DFT-PBE predicts that the tetragonal InLiO(110) surface (P4/mmm) (8.6 Å thick) has an average nearest-neighbour interatomic distance of 2.115 Å, a vertical distance between the film's topmost and bottommost nuclei of 7.029 Å and a shortest interatomic distance of 1.974 Å.